Within HSE06 on r2SCAN+rVV10 geometries, cation-codoped polar orthorhombic HfO2 containing Sc (6.25% of cation sites) and Ta (6.25% of cation sites) (0 GPa, one Hf28Sc2Ta2O64 quasirandom supercell, lowest of the unconstrained ferroelectric switching paths found, 32 formula units) (remark: not checked against measurements) is found to have an energy barrier for polarization reversal of 66.1 meV per formula unit. Mg-substituted polar orthorhombic HfO2 with Mg on 3.12% of cation sites and 1.56% of the O sites vacant to compensate it ((001) film with εxx = εyy = -2% in the film plane, one Hf31MgO63 SQS supercell, homogeneous reversal via space group Pbcm, O atoms traversing the cation planes) was studied in DFT-r2SCAN (remark: not checked against measurements), where its energy barrier for polarization reversal equals 151.5 meV per formula unit, its total energy change on polarization reversal with the dopant configuration frozen equals -0.1 meV per formula unit and its Psp (half the switching charge along c) equals 66.5 μC/cm². Within DFT-PBEsol, cation-codoped polar orthorhombic HfO2 containing La (6.25% of cation sites) and Mo (3.12% of cation sites) (0 GPa, one Hf29La2MoO64 quasirandom supercell, lowest of the unconstrained ferroelectric switching paths found, 32 formula units) (remark: not checked against measurements) is found to have an energy barrier for polarization reversal of 33.6 meV per formula unit. Within DFT-r2SCAN, wurtzite Al0.75Sc0.25N with La on 4.17% of the cation sites (stress-free, one quasi-random Al34Sc12La2N48 cell, uniform polarization reversal through the layered hexagonal structure) (remark: not checked against measurements) is found to have an energy barrier for polarization reversal of 185.6 meV per formula unit, a total energy change on polarization reversal with the dopant configuration frozen of 11.7 meV per formula unit and a Psp (half the switching charge along c) of 115.1 μC/cm². Within DFT (LDA), Gd-substituted polar orthorhombic Hf0.5Zr0.5O2 with Gd on 6.25% of cation sites and 1.56% of the O sites vacant to compensate it ((001) film, +3% biaxial strain, one Hf15Zr15Gd2O63 SQS, lowest-barrier unconstrained switching path found, 32 f.u.) (remark: not checked against measurements; the path passes a structure below both polar states; its saddle is one of uniform reversal) is found to have an energy barrier for polarization reversal of 22.8 meV per formula unit. Within HSE06 on r2SCAN+rVV10 geometries, polar orthorhombic (Pca21) ZrO2 with La on 6.25% of the cation sites and Nb on 6.25% of the cation sites (stress-free, one quasi-random Zr28La2Nb2O64 cell, uniform polarization reversal through the tetragonal structure) (remark: not checked against measurements; probably an upper bound) is found to have an energy barrier for polarization reversal of 20.6 meV per formula unit. Within DFT-r2SCAN, polar orthorhombic (Pca21) Hf0.5Zr0.5O2 with Ca on 3.12% of the cation sites and compensating vacancies on 1.56% of the O sites ((111) film at -3% biaxial strain, one quasi-random Zr16Hf15CaO63 cell, uniform polarization reversal with oxygen crossing the cation planes, through Pbcm) (remark: not checked against measurements) is found to have an energy barrier for polarization reversal of 137.4 meV per formula unit, a total energy change on polarization reversal with the dopant configuration frozen of 2.7 meV per formula unit and a Psp (half the switching charge along c) of 65.9 μC/cm². Within DFT (LDA), wurtzite GaN doped with 4.17% B on the cation sites ((0001) film with εxx = εyy = +1% in the film plane, one Ga46B2N48 SQS supercell, all dipoles reversed together via the layered hexagonal structure) (remark: not checked against measurements) is found to have an energy barrier for polarization reversal of 501.8 meV per formula unit and a total energy change on polarization reversal with the dopant configuration frozen of 0.0 meV per formula unit. Within DFT (LDA), ZrO2 (Pca2₁) doped with Ti at 6.25% of the cation sublattice ((111) film, +2% biaxial strain, one Zr30Ti2O64 SQS, lowest-barrier unconstrained switching path found, 32 f.u.) (remark: not checked against measurements) is found to have an energy barrier for polarization reversal of 14.7 meV per formula unit. wurtzite GaN doped with 8.33% B on the cation sites ((0001) film with εxx = εyy = -3% in the film plane, one Ga44B4N48 SQS supercell, all dipoles reversed together via the layered hexagonal structure) was studied in DFT-r2SCAN (remark: not checked against measurements), where its energy barrier for polarization reversal equals 532.6 meV per formula unit and its total energy change on polarization reversal with the dopant configuration frozen equals -0.3 meV per formula unit. Within DFT-PBEsol, Lu-substituted polar orthorhombic HfO2 with Lu on 12.5% of cation sites and 3.12% of the O sites vacant to compensate it (cell relaxed to zero stress, single Hf28Lu4O62 SQS, all units switched together through Pbcm, oxygen penetrating the cation planes) (remark: not checked against measurements) is found to have an energy barrier for polarization reversal of 198.5 meV per formula unit, a total energy change on polarization reversal with the dopant configuration frozen of 13.8 meV per formula unit and a Psp (half the switching charge along c) of 69.8 μC/cm². Within r2SCAN+rVV10, wurtzite AlN co-doped with Mg (16.7% of cation sites) and Si (16.7% of cation sites) (0 GPa, one Al32Mg8Si8N48 quasirandom supercell, lowest of the unconstrained ferroelectric switching paths found, 48 formula units) (remark: not checked against measurements) is found to have an energy barrier for polarization reversal of 83.1 meV per formula unit. Within r2SCAN+rVV10, polar orthorhombic (Pca21) HfO2 with Al on 12.5% of the cation sites and compensating vacancies on 3.12% of the O sites, with the dopants filling adjacent cation planes in turn, normal to the polar phase's b axis (stress-free, Hf28Al4O62 cell, uniform polarization reversal with oxygen crossing the cation planes, through Pbcm) (remark: not checked against measurements) is found to have an energy barrier for polarization reversal of 183.0 meV per formula unit, a total energy change on polarization reversal with the dopant configuration frozen of 1.5 meV per formula unit and a Psp (half the switching charge along c) of 74.9 μC/cm². Y-substituted polar orthorhombic Hf0.5Zr0.5O2 with Y on 6.25% of cation sites and 1.56% of the O sites vacant to compensate it ((111) film with εxx = εyy = -2% in the film plane, one Hf15Zr15Y2O63 SQS supercell, homogeneous reversal via space group Pbcm, O atoms traversing the cation planes) was studied in DFT-PBEsol (remark: not checked against measurements), where its energy barrier for polarization reversal equals 136.7 meV per formula unit, its total energy change on polarization reversal with the dopant configuration frozen equals 9.4 meV per formula unit and its Psp (half the switching charge along c) equals 65.5 μC/cm². wurtzite GaN doped with 16.7% Y on the cation sites ((0001) film with εxx = εyy = +3% in the film plane, one Ga40Y8N48 SQS supercell, all dipoles reversed together via the layered hexagonal structure) was studied in DFT-PBEsol (remark: not checked against measurements), where its energy barrier for polarization reversal equals 297.6 meV per formula unit and its total energy change on polarization reversal with the dopant configuration frozen equals 0.1 meV per formula unit. polar orthorhombic (Pca21) ZrO2 with Gd on 12.5% of the cation sites and Nb on 12.5% of the cation sites (stress-free, one quasi-random Zr24Gd4Nb4O64 cell, uniform polarization reversal with the polar and spacer layers swapping roles) was studied in DFT-r2SCAN (remark: not checked against measurements), where its energy barrier for polarization reversal equals 14.7 meV per formula unit, its total energy change on polarization reversal with the dopant configuration frozen equals -8.2 meV per formula unit and its Psp (half the switching charge along c) equals 47.7 μC/cm².